DFT results

When K2PdC2 in P-3m1 (-2.25% biaxial strain in the (10-10) plane) is calculated with WC (remark: doubtful), the electron effective mass m* is 0.34 m_e.

When orthorhombic ScNi5Al7 in Imm2 is calculated with PBE, the net spin moment is 0.00 μB per atom.